First-principles data

Mg$_2$O$_3$Zn in #63 by PET-OMat-S (machine-learned potential) -> atomic volume 9.8 Å³ per atom